Computed values

Ru(0001), with a quarter layer of O in hcp hollows (2×2), C atom (bonded to 3 H and Si; C-Si 1.87 Å; one of 3 alike) of intact adsorbed SiMe4, coverage 0.99 per nm² by r2SCAN ΔSCF on r2SCAN+rVV10 geometries (remark: not checked against measurements; the hole is probably overscreened in this small cell) → core-level C 1s binding-energy shift (relative to C bonded to 3 H and Si in gaseous SiMe4, after adding the adsorbate-free surface's work function) -0.71 eV, final-state (screening) part of the C 1s shift (relative to C bonded to 3 H and Si in gaseous SiMe4, after adding the adsorbate-free surface's work function) -1.42 eV
low-cristobalite SiO2 (101) facet terminated by single silanols at 4.9/nm², C atom (in C6H19HfN4; bonded to 2 H, N and C; one of 2 alike) of the adsorbed product of the step O-Hf(NEtMe)3* + N2H4 → O-Hf(NEtMe)2(NHNH2)* + HNEtMe (earlier: Hf(NEtMe)4 binds at O-H and loses NEtMe as HNEtMe), at a coverage of 0.61/nm² by PBEsol ΔSCF on r2SCAN+rVV10 geometries (remark: not checked against measurements; the product may have lower forms) → C 1s core-level shift with respect to C bound to 2 H, N and C in gaseous TEMAH -0.09 eV
OH-terminated m-HfO2(-111) (terminal OH: 2.3 nm⁻², bridging OH: 2.3 nm⁻²), C atom (bonded to H and 2 C; one of 5 alike) of intact adsorbed SiPh(OMe)3, at a coverage of 0.76/nm² by HSE06 ΔSCF on r2SCAN+rVV10 geometries (remark: not checked against measurements) → core-level C 1s binding-energy shift (relative to C bonded to H and 2 C in gaseous SiPh(OMe)3, 1.39 and 1.39 Å from its heavy neighbours) -0.79 eV
clean (111) surface of iridium, C atom (in C14H17Ru; bonded to H, 2 C and Ru, and to Ir of the surface) of the adsorbed product of the step Ru(EtCp)2 → C14H17Ru* + H* (Ru(EtCp)2 dissociates at a C-H bond of an ethyl's CH3), at a coverage of 0.98/nm² by RPBE ΔSCF on r2SCAN+rVV10 geometries (remark: not checked against measurements; the product may have lower forms) → carbon 1s core-electron binding energy plus the adsorbate-free surface's work function, relative to C bonded to H, 2 C and Ru in gas-phase bis(ethylcyclopentadienyl)ruthenium(II) (1.43, 1.43 and 2.18 Å from its heavy neighbours) 0.21 eV